Calculations on a Cu3Au (111)/MgO (110) stack with r2SCAN+rVV10 with HSE06 band edges yield an electron barrier height of 3.19 eV. Calculations on a GeO2 (10-10) [P3121]/CaCO3 (10-11) [R-3c] junction with r2SCAN+rVV10 yield an ideal work of separation (W_sep) of 1.60 J m⁻², a shortest nearest-neighbor distance across the interface of 1.81 Å and an interface dipole Δ of 2.27 eV. Calculations on a Ru3Fe/a-HfO2 stack with r2SCAN (remark: a learned potential made the glass) yield a workfunction of the detached gate metal of 4.569 eV and a work of adhesion Wad for rigid separation of 2.003 J m⁻². Calculations on MgSe/Hg0.625Zn0.375Se on InP(001) with HSE06 with spin–orbit coupling yield a conduction band step from MgSe to Hg0.625Zn0.375Se of -1.840 eV, a valence band step from Hg0.625Zn0.375Se to MgSe of -1.176 eV, a calculated Eg(MgSe) of 3.524 eV and a calculated Eg(Hg0.625Zn0.375Se) of 0.507 eV. With r2SCAN+rVV10, we obtain for P63mc AlN(10-10) on R-3m MgCN2(01-12) an ideal work of separation (W_sep) of 1.85 J m⁻², a shortest nearest-neighbor distance across the interface of 1.94 Å and an interface dipole Δ of 0.59 eV. Calculations on a DyNiSb (110) [F-43m]/YScO3 (100) [Pnma] junction with r2SCAN+rVV10 yield an ideal work of separation (W_sep) of 1.29 J m⁻², a shortest nearest-neighbor distance across the interface of 1.99 Å and an interface dipole Δ of 0.56 eV. With r2SCAN+rVV10, we obtain for In(101) on ZrO2(100) (polar orthorhombic hafnia structure) an interfacial separation of 2.28 Å. Calculations on amorphous Ta0.8Zn0.2O2.2 on GaN with r2SCAN (remark: a learned potential made the glass) yield an insulator mass density ρ of 6.853 g/cm3 and an ε_inf (insulator) of 3.922. With r2SCAN+rVV10, we obtain for a Ta2N (11-2-1) [P-31m]/InSe (0001) [P-6m2] junction (remark: this method failed a lab check: work of separation) an ideal work of separation (W_sep) of 1.53 J m⁻². With HSE06 with spin–orbit coupling, we obtain for the In0.3125Al0.6875As0.6875Sb0.3125/Al0.625Ga0.375As0.625Sb0.375 heterojunction, coherently strained to (001)-oriented InP a conduction band step from In0.3125Al0.6875As0.6875Sb0.3125 to Al0.625Ga0.375As0.625Sb0.375 of 0.081 eV, a valence band step from Al0.625Ga0.375As0.625Sb0.375 to In0.3125Al0.6875As0.6875Sb0.3125 of 0.001 eV, a calculated Eg(In0.3125Al0.6875As0.6875Sb0.3125) of 1.458 eV and a calculated Eg(Al0.625Ga0.375As0.625Sb0.375) of 1.539 eV. Calculations on a ZrO2 (210) [Pca21]/Ti (0001) [P63/mmc] junction with r2SCAN+rVV10 (remark: this method missed its lab check) yield a film's out-of-plane static permittivity of 22.8. With r2SCAN+rVV10, we obtain for K(110) on La-ended La2SiO5(010) (X1 oxyorthosilicate structure) (remark: this method failed a lab check: a work of adhesion's change between two substrates) a separation work of 0.45 J m⁻², a work of adhesion (capped at twice the metal surface energy) of 0.26 J m⁻² and a θc of 0 °. Calculations on the Al0.25Ga0.75As/Ge heterojunction, coherently strained to (110)-oriented GaAs with HSE06 with spin–orbit coupling yield a valence band step from Ge to Al0.25Ga0.75As of -0.737 eV, a calculated Eg(Al0.25Ga0.75As) of 1.624 eV and a calculated Eg(Ge) of 0.711 eV. With r2SCAN+rVV10, we obtain for a MoC (10-10) [P-6m2]/CdSe (11-20) [P63mc] junction (remark: this method failed a lab check: work of separation) an ideal work of separation (W_sep) of 0.95 J m⁻². With r2SCAN+rVV10 with HSE06 band edges, we obtain for the PbF4 (001) [I4/mmm]/NiBr2 (0001) [R-3m] heterojunction a valence band step from NiBr2 to PbF4 of -2.99 eV and a conduction band step from NiBr2 to PbF4 of -2.51 eV. With r2SCAN, we obtain for a-SiO2/largely crystalline HfO2 with a dipole layer of mixed oxide, 75% Sn plus 25% Na (remark: a learned potential made the glass) a threshold voltage shift of -0.454 V, an increase in total thickness (Δd) of 2.459 Å and a relative energy per cation (crystalline oxide = 0) of 0.185 eV. With r2SCAN, we obtain for a ScTi/a-HfO2 stack (remark: a learned potential made the glass; this method failed a lab check: effective work function on HfO₂) an effective workfunction Φ_eff of 3.349 eV. Calculations on the Ta host with S solute at T = 450 K with r2SCAN yield a grain-boundary segregation free energy ΔG_seg of -3.701 eV, a solute segregation energy at the strongest trapping site of -3.437 eV and a volume misfit of the solute atom of 18.387 Å^3. Calculations on the a-GaLaO3/4H-SiC interface with r2SCAN with hybrid band edges (remark: a learned potential made the glass) yield a valence-band offset ΔEv (barrier for holes) of 2.045 eV. With r2SCAN+rVV10, we obtain for a Cu (001)/LaPO4 (010) stack (remark: this method failed a lab check: a work of adhesion's change between two substrates) a separation work of 0.67 J m⁻², a work of adhesion (capped at twice the metal surface energy) of 0.67 J m⁻² and a θc of 132 °. With r2SCAN+rVV10, we obtain for a CuSbS2 (001) [Pnma]/Ga2AsP (001) [P-4m2] [zincblende (100)] junction an ideal work of separation (W_sep) of 0.87 J m⁻², a shortest nearest-neighbor distance across the interface of 2.23 Å and an interface dipole Δ of -0.24 eV. With r2SCAN, we obtain for a PtZn/ZnO (0001) Schottky contact an interface energy of 1.41 J m⁻². With r2SCAN+rVV10 with HSE06 band edges, we obtain for AuSn (0001) [P63/mmc] on a BeS (110) [F-43m] substrate (remark: this method failed a lab check: a barrier's change between two metals on one substrate) an electron barrier height of 1.82 eV and a hole barrier height of 2.26 eV. Calculations on V2AlC (0001) [P63/mmc] on a Rb3AuO (110) [Pm-3m] substrate with r2SCAN+rVV10 with HSE06 band edges (remark: this method failed a lab check: a barrier's change between two metals on one substrate) yield an electron barrier height of 0.62 eV and a hole barrier height of 0.35 eV.